Computed values

compound & space group & theory & bulk modulus [GPa] \\
\hline
Ti5Fe6Ga & Cmmm & r²SCAN & 208 \\